tetragonal rutile tin dioxide, aluminum at the tin position, charge +1, spin 1, about C1 symmetry, nucleus: Sn with 6 O at 2.03 to 2.23 Å, 2.23 Å from the atom with the most spin / HSE06 hybrid DFT (remark: the isotropic part lacks core polarization) / isotropic ¹¹⁹Sn hyperfine coupling a: 50.4 MHz / axial ¹¹⁹Sn hyperfine coupling b (A∥ = a + 2b): 2.86 MHz